Relaxed structures from a DFT study of Ga on Hf's site near the interface of amorphous HfO2 on amorphous InGa3Zn2O8

They can include metastable forms and reference structures, such as a clean host or a free molecule. Learned potentials proposed many of the starting structures, and made any amorphous part.

A periodic cell (Ga31Hf39In10O160Zn20, net moment 1 μB), relaxed in r2SCAN:
260
Lattice="11 0 0 0 11 0 0 0 25.96" pbc="T T T"
Ga 0.893 4.78 0.136
O 6.173 8.457 0.061
O 0.777 1.278 0.379
O 4.186 0 0.52
Ga 1.735 9.398 0.561
O 4.482 5.775 0.733
Zn 4.747 1.856 0.912
O 10.264 5.802 0.903
O 0.386 8.137 0.897
O 3.337 8.467 0.869
In 9.735 2.482 1.129
O 7.716 9.962 1.302
O 1.813 5.479 1.63
Zn 7.299 0.853 1.657
O 7.158 5.84 1.696
Zn 7.033 7.96 1.787
In 9.781 9.77 1.825
Zn 5.684 4.557 2.023
Ga 4.464 9.79 1.973
O 1.03 10.38 1.993
O 6.202 2.602 2.111
Ga 1.458 1.261 2.219
O 3.184 2.025 2.193
Ga 0.5 6.744 2.237
O 0.581 2.974 2.356
In 3.459 6.753 2.43
O 8.963 7.742 2.354
O 9.378 0.848 2.455
Ga 8.868 5.632 2.537
O 8.897 3.738 2.59
Zn 2.644 3.839 2.672
O 5.182 8.082 2.828
O 5.755 0.044 2.906
O 1.712 7.819 3.133
O 4.237 4.892 3.361
O 3.342 10.172 3.409
O 10.59 5.777 3.529
Zn 7.507 2.864 3.598
Zn 4.091 0.999 3.702
Ga 1.526 9.621 3.732
Ga 0.143 4.045 3.859
O 10.282 9.614 3.986
O 1.18 0.746 4.108
O 8.186 6.028 4.314
Ga 6.72 10.634 4.406
In 10.077 0.77 4.497
O 1.887 4.242 4.525
In 9.022 7.949 4.505
Ga 5.403 7.864 4.685
O 7.059 8.87 4.657
O 8.001 0.946 4.904
O 3.452 6.875 4.874
O 10.246 2.942 5.025
O 6.594 3.539 5.101
Ga 3.454 5.023 5.144
O 3.687 1.962 5.259
Ga 7.197 5.174 5.553
O 1.615 9.284 5.584
O 5.881 6.428 5.701
O 5.843 0.218 5.925
In 1.905 1.259 6.031
Ga 2.743 7.988 6.135
Zn 5.055 2.892 6.175
O 4.551 8.674 6.329
O 9.716 7.9 6.465
O 10.809 0.319 6.557
Ga 7.426 1.074 6.731
Zn 0.006 9.312 6.678
Ga 10.432 3.394 6.792
O 4.057 4.514 6.832
Ga 4.727 10.365 7.086
O 1.051 2.665 7.317
O 10.523 5.144 7.28
O 7.92 5.177 7.277
O 3.022 0.005 7.389
Zn 5.643 7.221 7.399
O 6.304 2.29 7.563
O 9.082 2.309 7.559
Ga 9.109 6.601 7.618
O 2.018 7.412 7.718
O 8.301 10.743 7.763
Ga 9.908 0.629 8.198
O 7.387 7.633 8.228
Zn 0.912 5.862 8.288
O 5.771 10.391 8.581
In 7.681 3.582 8.67
O 0.391 9.803 8.656
Ga 4.197 4.651 8.772
Ga 7.433 9.41 8.844
O 4.535 6.641 8.875
Ga 2.191 10.327 8.898
Zn 1.755 2.655 9.028
O 3.76 2.852 9.141
Zn 5.46 1.501 9.166
O 10.193 6.886 9.21
Ga 2.841 7.375 9.451
O 6.002 4.608 9.576
O 2.358 5.45 9.601
O 3.454 9.163 9.573
O 1.939 0.768 9.97
O 9.903 0.996 10.033
Ga 10.711 8.682 10.011
O 7.164 2.032 10.085
O 8.935 9.324 10.12
In 6.322 6.631 10.172
O 8.856 4.148 10.442
O 6.415 8.83 10.477
O 1.329 7.827 10.602
Ga 9.549 5.859 10.681
Ga 4.849 9.868 10.684
O 4.828 0.688 10.772
O 1.132 3.136 10.773
Ga 8.301 0.918 11.01
Zn 0.481 0.445 11.146
In 3.311 1.993 11.202
O 8.142 6.852 11.181
Ga 1.844 4.803 11.423
Zn 7.214 3.462 11.546
O 3.545 4.023 11.686
O 10.968 5.314 11.696
Ga 7.945 8.798 11.683
O 5.082 6.681 11.857
O 0.079 9.602 11.854
In 10.268 3.136 12.03
O 7.687 10.672 12.212
O 4.503 9.356 12.398
O 8.35 2.094 12.497
Ga 4.737 5.062 12.525
Ga 1.135 8.041 12.496
O 10.991 1.289 12.833
O 2.105 6.324 12.821
O 2.827 0.946 12.934
O 6.237 4.119 12.979
Zn 5.689 8.047 13.192
O 1.292 3.726 13.345
O 10.586 7.409 13.411
O 7.592 8.238 13.38
Zn 10.373 10.402 13.47
Zn 3.458 10.223 13.646
O 9.713 4.187 13.825
Hf 0.246 5.521 13.878
Hf 7.417 0.803 14.088
Hf 1.58 1.948 14.111
O 2.106 8.618 14.065
O 4.297 5.249 14.37
Zn 8.92 7.459 14.539
O 5.736 2.025 14.717
Hf 3.177 6.93 14.718
O 8.921 10.67 14.734
O 4.922 7.941 14.974
Hf 5.728 4.016 15.053
O 0.527 10.777 15.054
O 8.478 2.132 15.336
O 6.122 10.612 15.265
O 1.66 5.677 15.369
O 3.054 2.456 15.506
O 3.293 10.584 15.537
O 7.326 5.055 15.596
O 10.07 5.951 15.622
O 0.434 2.171 15.783
Hf 9.126 4.086 15.82
Hf 9.95 0.844 16.104
Hf 4.612 0.982 16.124
O 7.949 7.866 16.167
Hf 1.569 9.461 16.167
Hf 6.166 8.861 16.424
O 2.707 7.679 16.617
O 10.994 8.109 16.713
O 5.404 3.963 17.041
O 10.962 4.117 17.06
Hf 0.681 6.205 17.082
Hf 1.843 2.992 17.167
O 10.123 10.385 17.503
O 5.971 1.225 17.608
O 5.478 7.204 17.57
O 8.441 4.286 17.74
Hf 9.137 8.491 17.746
Hf 6.847 5.641 17.811
O 9.535 1.844 17.874
O 3.509 1.869 17.898
O 4.936 9.74 17.904
O 7.498 9.702 17.886
O 2.149 10.095 17.914
O 2.186 4.837 18.017
Hf 3.684 8.103 18.459
O 1.066 1.8 18.601
O 8.236 6.856 18.706
Hf 5.292 2.85 18.81
Hf 10.061 3.662 18.91
O 10.751 5.78 18.912
O 1.661 7.54 19.017
Hf 6.411 10.934 19.203
Hf 10.065 0.43 19.252
Hf 2.702 0.495 19.331
O 6.091 4.78 19.432
O 10.129 8.442 19.55
O 3.844 6.459 19.678
O 6.936 2.117 19.805
Hf 1.785 5.639 19.923
O 4.66 0.934 19.988
O 3.275 9.456 20.12
O 8.358 10.81 20.119
O 0.766 10.816 20.203
O 0.741 3.913 20.322
O 8.885 4.55 20.311
O 9.863 2.097 20.442
O 4.215 3.438 20.45
Hf 9.462 6.517 20.47
Hf 0.946 8.796 20.539
O 6.134 9.7 20.862
O 2.422 1.566 21.163
Hf 4.735 5.326 21.189
Hf 7.615 3.273 21.289
O 0.401 6.789 21.284
O 8.049 7.67 21.358
Hf 0.605 2.253 21.475
O 2.66 5.59 21.747
Hf 8.064 9.625 21.789
Hf 4.37 9.086 21.917
O 10.256 9.423 21.933
Hf 4.27 1.982 22.028
O 6.639 4.929 21.994
O 5.233 7.189 22.082
O 2.281 8.448 22.151
O 6.274 2.183 22.538
O 9.141 5.726 22.594
O 4.441 10.987 22.554
O 8.754 2.766 22.906
O 4.238 3.953 22.922
Hf 7.204 6.691 22.99
O 0.616 3.414 23.098
Hf 1.628 6.769 23.067
O 0.395 0.924 23.159
O 7.008 8.764 23.427
O 8.626 10.73 23.473
Hf 10.616 10.155 23.747
Hf 9.784 4.267 23.795
O 0.38 8.216 24.015
O 3.313 1.576 24.09
O 4.13 9.076 24.114
Hf 7.166 2.265 24.428
O 3.087 6.357 24.397
O 0.303 5.757 24.494
O 5.778 6.004 24.49
Ga 4.33 10.946 24.509
Hf 1.424 2.03 24.591
O 6.194 0.37 24.775
Hf 4.165 4.504 24.795
O 8.341 6.903 24.81
O 8.119 4.043 24.983
Hf 7.497 9.863 25.127
O 1.391 10.493 25.085
Hf 4.556 7.531 25.314
O 5.491 3.066 25.414
O 2.37 3.762 25.439
Hf 10.178 7.335 25.385
O 10.755 3.373 25.509
O 9.566 9.414 25.482
Zn 7.245 5.549 25.785
O 8.283 1.411 25.916

A periodic cell (Ga31Hf39In10O160Zn20, charge +1), relaxed in r2SCAN:
260
Lattice="11 0 0 0 11 0 0 0 25.96" pbc="T T T"
Ga 0.889 4.768 0.146
O 6.189 8.451 0.063
O 4.18 0.002 0.524
O 0.687 1.361 0.467
Ga 1.737 9.426 0.49
O 4.486 5.76 0.733
Zn 4.715 1.869 0.9
O 10.248 5.808 0.934
O 0.398 8.142 0.888
O 3.34 8.47 0.859
In 9.77 2.455 1.145
O 7.698 9.976 1.299
O 1.815 5.491 1.627
Zn 7.264 0.857 1.656
O 7.158 5.845 1.69
Zn 7.042 7.959 1.765
In 9.805 9.778 1.806
Zn 5.676 4.561 2.02
Ga 4.453 9.784 1.965
O 1.062 10.385 1.965
O 6.188 2.6 2.121
Ga 1.448 1.291 2.213
O 3.184 2.041 2.201
Ga 0.512 6.755 2.233
O 8.935 7.771 2.332
O 0.602 3.037 2.422
In 3.463 6.763 2.417
O 9.351 0.829 2.465
Ga 8.879 5.613 2.516
O 8.878 3.724 2.573
Zn 2.627 3.854 2.701
O 5.195 8.087 2.816
O 5.772 0.052 2.91
O 1.721 7.82 3.144
O 4.239 4.901 3.368
O 3.361 10.174 3.42
O 10.583 5.814 3.543
Zn 7.508 2.859 3.606
Zn 4.096 1.009 3.69
Ga 1.533 9.628 3.711
Ga 0.159 4.093 3.913
O 10.299 9.604 3.97
O 1.173 0.747 4.094
O 8.176 6.025 4.291
Ga 6.726 10.636 4.421
In 10.076 0.77 4.492
In 9.029 7.94 4.489
O 1.9 4.292 4.573
Ga 5.409 7.866 4.678
O 7.065 8.871 4.664
O 8.004 0.956 4.908
O 3.478 6.91 4.871
O 10.243 2.956 5.032
O 6.606 3.525 5.124
Ga 3.481 5.061 5.158
O 3.687 1.947 5.265
Ga 7.203 5.174 5.545
O 1.63 9.316 5.578
O 5.88 6.422 5.693
O 5.859 0.225 5.947
In 1.902 1.232 6.023
Ga 2.757 8.02 6.131
Zn 5.046 2.891 6.173
O 4.569 8.685 6.347
O 10.795 0.31 6.547
O 9.723 7.892 6.453
Ga 7.439 1.1 6.734
Zn 0.01 9.306 6.658
Ga 10.433 3.381 6.802
O 4.071 4.52 6.843
Ga 4.736 10.376 7.1
O 1.044 2.632 7.324
O 10.525 5.13 7.29
O 7.922 5.182 7.273
O 3.029 0.012 7.4
Zn 5.649 7.217 7.392
O 6.289 2.297 7.581
O 9.065 2.301 7.557
Ga 9.117 6.599 7.613
O 2.03 7.419 7.708
O 8.288 10.748 7.766
Ga 9.908 0.614 8.194
O 7.39 7.636 8.225
Zn 0.929 5.862 8.263
O 0.392 9.803 8.648
O 5.755 10.413 8.626
In 7.685 3.595 8.67
Ga 4.203 4.655 8.778
Ga 7.445 9.41 8.84
O 4.548 6.648 8.88
Ga 2.19 10.325 8.897
Zn 1.767 2.635 9.023
Zn 5.453 1.535 9.184
O 3.78 2.842 9.152
O 10.197 6.883 9.207
Ga 2.85 7.376 9.442
O 6.007 4.611 9.589
O 2.373 5.445 9.584
O 3.455 9.166 9.581
O 1.947 0.759 9.979
O 9.903 0.998 10.025
Ga 10.721 8.671 9.998
O 7.159 2.032 10.089
O 8.948 9.321 10.106
In 6.332 6.637 10.171
O 8.859 4.145 10.439
O 6.433 8.828 10.474
O 1.338 7.818 10.596
Ga 4.878 9.886 10.632
Ga 9.559 5.854 10.677
O 4.835 0.714 10.788
O 1.169 3.13 10.773
Ga 8.308 0.918 11.009
Zn 0.476 0.424 11.134
In 3.289 2.006 11.226
O 8.153 6.853 11.186
Ga 1.856 4.814 11.411
Zn 7.224 3.473 11.553
O 3.56 4.043 11.679
O 10.977 5.299 11.688
Ga 7.971 8.8 11.671
O 0.072 9.586 11.85
O 5.085 6.71 11.863
In 10.282 3.132 12.033
O 7.709 10.663 12.21
O 4.566 9.421 12.387
O 8.347 2.095 12.491
Ga 4.742 5.081 12.534
Ga 1.131 8.031 12.491
O 10.986 1.276 12.813
O 2.107 6.314 12.817
O 2.827 0.929 12.941
O 6.245 4.141 12.977
Zn 5.699 8.068 13.175
O 1.287 3.699 13.347
O 10.587 7.393 13.407
O 7.601 8.232 13.371
Zn 10.374 10.4 13.468
Zn 3.461 10.215 13.644
O 9.709 4.182 13.822
Hf 0.253 5.503 13.879
O 2.121 8.621 14.04
Hf 7.413 0.802 14.094
Hf 1.562 1.917 14.123
O 4.304 5.254 14.376
Zn 8.939 7.451 14.553
O 5.729 2.026 14.711
Hf 3.178 6.929 14.719
O 8.924 10.665 14.733
O 4.927 7.954 14.947
O 0.544 10.799 15.045
Hf 5.739 4.018 15.054
O 8.465 2.126 15.335
O 6.124 10.611 15.261
O 1.663 5.675 15.369
O 3.032 2.433 15.507
O 3.301 10.57 15.535
O 7.335 5.055 15.599
O 10.072 5.943 15.619
O 0.399 2.192 15.774
Hf 9.134 4.075 15.826
Hf 9.942 0.842 16.109
Hf 4.606 0.986 16.124
O 7.952 7.874 16.158
Hf 1.564 9.464 16.172
Hf 6.166 8.863 16.428
O 2.708 7.688 16.605
O 10.993 8.106 16.703
O 5.402 3.955 17.036
O 10.96 4.121 17.068
Hf 0.68 6.202 17.087
Hf 1.833 2.99 17.166
O 10.138 10.382 17.501
O 5.962 1.219 17.609
O 5.47 7.198 17.551
O 8.439 4.281 17.74
Hf 9.139 8.492 17.749
Hf 6.848 5.636 17.81
O 9.525 1.841 17.875
O 3.504 1.873 17.899
O 4.939 9.733 17.909
O 7.499 9.703 17.883
O 2.162 10.087 17.91
O 2.186 4.834 18.015
Hf 3.678 8.105 18.456
O 1.056 1.786 18.582
O 8.231 6.856 18.7
Hf 5.283 2.845 18.812
Hf 10.058 3.658 18.918
O 10.748 5.775 18.913
O 1.661 7.529 19.011
Hf 6.411 10.935 19.21
Hf 10.073 0.432 19.253
Hf 2.694 0.496 19.334
O 6.081 4.779 19.429
O 10.131 8.431 19.548
O 3.846 6.457 19.677
O 6.927 2.106 19.808
Hf 1.78 5.625 19.923
O 4.65 0.931 19.99
O 3.269 9.442 20.123
O 8.363 10.805 20.113
O 0.774 10.803 20.19
O 0.737 3.905 20.324
O 8.874 4.546 20.311
O 9.864 2.094 20.448
O 4.208 3.435 20.452
Hf 9.461 6.513 20.471
Hf 0.947 8.789 20.547
O 6.136 9.709 20.876
O 2.404 1.569 21.163
Hf 4.74 5.321 21.191
Hf 7.613 3.263 21.292
O 0.403 6.775 21.281
O 8.05 7.67 21.356
Hf 0.592 2.257 21.511
O 2.669 5.59 21.744
Hf 8.085 9.627 21.788
Hf 4.37 9.08 21.917
O 10.271 9.431 21.922
Hf 4.246 1.983 22.033
O 6.639 4.922 21.993
O 5.238 7.186 22.073
O 2.276 8.434 22.164
O 6.254 2.186 22.54
O 9.144 5.728 22.587
O 4.413 10.988 22.55
O 8.744 2.756 22.908
O 4.228 3.955 22.926
Hf 7.206 6.686 22.987
O 0.609 3.416 23.125
Hf 1.61 6.756 23.073
O 0.357 0.936 23.174
O 7.021 8.758 23.429
O 8.632 10.725 23.476
Hf 9.775 4.263 23.8
Hf 10.651 10.13 23.76
O 0.321 8.164 23.981
O 3.291 1.57 24.108
O 4.165 9.065 24.105
Hf 7.145 2.26 24.425
O 3.074 6.355 24.411
O 0.299 5.749 24.52
O 5.766 6.002 24.483
Ga 4.298 10.94 24.508
Hf 1.387 1.966 24.655
O 6.174 0.365 24.763
Hf 4.135 4.496 24.805
O 8.335 6.879 24.811
O 8.086 4.035 24.966
O 1.433 10.433 24.969
Hf 7.497 9.877 25.099
Hf 4.557 7.526 25.308
O 5.471 3.063 25.416
Hf 10.164 7.325 25.399
O 10.708 3.407 25.514
O 2.353 3.735 25.455
O 9.566 9.417 25.495
Zn 7.223 5.534 25.778
O 8.245 1.403 25.944

A periodic cell (Ga31Hf39In10O160Zn20, charge +1), relaxed in r2SCAN:
260
Lattice="11 0 0 0 11 0 0 0 25.96" pbc="T T T"
Ga 0.905 4.784 0.131
O 6.187 8.454 0.061
O 4.202 0.003 0.517
O 4.494 5.801 0.745
Ga 1.735 9.35 0.704
Zn 4.78 1.851 0.898
O 10.308 5.797 0.876
O 3.347 8.469 0.872
O 0.318 8.178 0.951
In 9.656 2.508 1.101
O 7.705 9.944 1.322
O 1.823 5.467 1.639
Zn 7.303 0.837 1.681
O 7.17 5.832 1.702
Zn 7.031 7.95 1.791
In 9.757 9.771 1.834
Zn 5.699 4.553 2.029
Ga 4.471 9.806 1.981
O 1.007 10.46 2.011
O 6.232 2.595 2.11
O 3.195 2.024 2.182
Ga 0.501 6.729 2.244
O 0.553 2.849 2.274
Ga 1.515 1.24 2.373
O 8.959 7.722 2.384
O 9.361 0.857 2.46
In 3.479 6.748 2.453
O 8.928 3.748 2.615
Zn 2.686 3.849 2.627
Ga 8.859 5.647 2.579
O 5.176 8.101 2.846
O 5.752 0.043 2.921
O 1.72 7.861 3.072
O 4.254 4.878 3.361
O 3.302 10.217 3.374
O 10.607 5.738 3.515
Zn 7.528 2.849 3.619
Zn 4.13 1.009 3.732
Ga 0.127 3.981 3.796
Ga 1.501 9.624 3.775
O 10.304 9.615 3.974
O 1.184 0.732 4.184
O 1.878 4.174 4.45
O 8.205 6.029 4.351
Ga 6.723 10.633 4.42
In 10.067 0.759 4.524
In 9.031 7.957 4.532
Ga 5.423 7.873 4.696
O 7.074 8.872 4.664
O 7.993 0.949 4.912
O 3.396 6.829 4.863
O 10.249 2.921 5.012
O 6.593 3.54 5.097
Ga 3.42 4.98 5.133
O 3.684 1.983 5.261
Ga 7.19 5.172 5.568
O 1.606 9.244 5.597
O 5.863 6.421 5.693
O 5.826 0.215 5.922
In 1.919 1.284 6.083
Ga 2.735 7.946 6.144
Zn 5.057 2.904 6.188
O 4.539 8.659 6.306
O 9.718 7.912 6.481
O 10.812 0.319 6.576
Ga 7.413 1.069 6.745
Zn 0.024 9.306 6.729
Ga 10.419 3.406 6.78
O 4.029 4.507 6.826
Ga 4.719 10.346 7.086
O 1.043 2.699 7.324
O 7.907 5.179 7.288
O 10.513 5.155 7.263
Zn 5.638 7.202 7.403
O 3.018 10.991 7.395
O 6.297 2.291 7.566
O 9.075 2.316 7.552
Ga 9.1 6.604 7.627
O 2.004 7.406 7.729
O 8.297 10.745 7.763
Ga 9.898 0.639 8.205
O 7.381 7.634 8.22
Zn 0.893 5.856 8.303
O 5.772 10.388 8.568
In 7.674 3.583 8.68
O 0.394 9.802 8.674
Ga 4.179 4.647 8.779
Ga 7.428 9.407 8.845
O 4.523 6.636 8.871
Ga 2.192 10.325 8.917
Zn 1.735 2.666 9.043
O 3.747 2.846 9.134
Zn 5.452 1.495 9.166
O 10.186 6.883 9.216
Ga 2.831 7.37 9.459
O 5.987 4.606 9.574
O 2.348 5.444 9.605
O 3.455 9.156 9.574
O 1.932 0.774 9.973
O 9.896 1.002 10.038
Ga 10.704 8.684 10.024
O 7.154 2.031 10.087
O 8.926 9.325 10.12
In 6.312 6.628 10.175
O 8.846 4.149 10.448
O 6.406 8.828 10.474
O 1.325 7.827 10.607
Ga 9.538 5.859 10.689
Ga 4.842 9.859 10.696
O 4.819 0.679 10.765
O 1.12 3.135 10.786
Ga 8.291 0.916 11.01
Zn 0.476 0.456 11.156
In 3.312 1.992 11.201
O 8.13 6.854 11.181
Ga 1.837 4.804 11.432
Zn 7.208 3.461 11.555
O 3.539 4.023 11.679
O 10.961 5.316 11.698
Ga 7.934 8.799 11.684
O 0.074 9.608 11.85
O 5.07 6.684 11.855
In 10.261 3.134 12.034
O 7.674 10.672 12.211
O 4.494 9.353 12.408
O 8.346 2.092 12.498
Ga 4.729 5.064 12.521
Ga 1.132 8.048 12.499
O 10.996 1.296 12.85
O 2.099 6.33 12.821
O 2.837 0.959 12.942
O 6.225 4.118 12.983
Zn 5.682 8.042 13.194
O 1.294 3.737 13.352
O 10.58 7.418 13.408
O 7.582 8.241 13.382
Zn 10.361 10.399 13.466
Zn 3.452 10.228 13.651
O 9.708 4.191 13.821
Hf 0.239 5.529 13.874
Hf 7.413 0.81 14.084
Hf 1.595 1.964 14.115
O 2.101 8.625 14.068
O 4.282 5.255 14.362
Zn 8.915 7.468 14.534
O 5.739 2.028 14.721
Hf 3.17 6.936 14.715
O 8.907 10.67 14.733
O 4.916 7.944 14.978
Hf 5.701 4.017 15.052
O 0.503 10.753 15.05
O 8.488 2.139 15.328
O 6.11 10.617 15.263
O 1.654 5.685 15.364
O 3.077 2.486 15.511
O 3.273 10.604 15.541
O 7.303 5.062 15.59
O 10.059 5.959 15.617
O 0.478 2.135 15.81
Hf 9.101 4.102 15.803
Hf 9.95 0.844 16.092
Hf 4.613 0.983 16.124
O 7.939 7.861 16.168
Hf 1.561 9.465 16.166
Hf 6.163 8.868 16.414
O 2.701 7.685 16.619
O 10.987 8.111 16.716
O 5.399 3.982 17.048
O 10.956 4.115 17.043
Hf 0.671 6.206 17.069
Hf 1.85 2.997 17.176
O 10.113 10.389 17.498
O 5.976 1.238 17.608
O 5.472 7.22 17.575
O 8.432 4.296 17.733
Hf 9.132 8.494 17.737
Hf 6.838 5.657 17.802
O 9.538 1.847 17.865
O 3.508 1.866 17.902
O 7.495 9.708 17.88
O 4.927 9.76 17.894
O 2.129 10.1 17.922
O 2.179 4.848 18.016
Hf 3.682 8.115 18.45
O 1.066 1.827 18.647
O 8.235 6.866 18.706
Hf 5.301 2.863 18.803
Hf 10.05 3.671 18.887
O 10.75 5.792 18.904
O 1.661 7.554 19.026
Hf 10.048 0.431 19.239
Hf 6.408 10.937 19.19
Hf 2.709 0.496 19.327
O 6.089 4.801 19.431
O 10.125 8.461 19.552
O 3.844 6.476 19.681
O 6.939 2.135 19.806
Hf 1.783 5.653 19.918
O 4.672 0.939 19.989
O 3.277 9.471 20.116
O 8.349 10.814 20.12
O 0.748 10.842 20.221
O 0.732 3.929 20.311
O 8.882 4.563 20.298
O 9.831 2.107 20.432
O 4.221 3.446 20.443
Hf 9.465 6.524 20.453
Hf 0.943 8.809 20.527
O 6.133 9.688 20.854
O 2.446 1.569 21.156
Hf 4.741 5.333 21.173
Hf 7.636 3.279 21.284
O 0.397 6.809 21.291
Hf 0.611 2.234 21.389
O 8.056 7.669 21.365
O 2.662 5.6 21.745
Hf 8.05 9.628 21.784
Hf 4.37 9.087 21.906
Hf 4.299 1.976 22.002
O 6.64 4.928 21.997
O 10.24 9.415 21.954
O 5.238 7.19 22.099
O 2.286 8.463 22.141
O 6.292 2.184 22.541
O 4.463 10.983 22.546
O 9.135 5.696 22.593
O 8.75 2.779 22.93
O 4.238 3.947 22.918
O 0.596 3.432 23.026
Hf 7.208 6.691 22.981
O 0.469 0.907 23.107
Hf 1.647 6.791 23.058
O 7.027 8.766 23.443
O 8.617 10.765 23.461
Hf 10.589 10.197 23.725
Hf 9.792 4.276 23.801
O 3.338 1.575 24.076
O 0.444 8.273 24.068
O 4.12 9.088 24.122
Hf 1.467 2.167 24.447
Hf 7.185 2.251 24.419
O 3.112 6.364 24.385
O 0.317 5.754 24.477
O 5.806 5.998 24.505
Ga 4.353 10.95 24.496
O 6.2 0.383 24.77
Hf 4.21 4.522 24.778
O 8.376 6.868 24.798
O 8.207 3.99 25.085
Hf 7.5 9.873 25.134
Hf 4.568 7.536 25.311
O 1.285 10.561 25.265
O 5.524 3.078 25.412
O 2.405 3.797 25.431
Hf 10.197 7.35 25.372
O 10.856 3.27 25.522
O 9.547 9.413 25.463
Zn 7.282 5.53 25.788
O 0.815 0.837 25.879
O 8.284 1.352 25.913
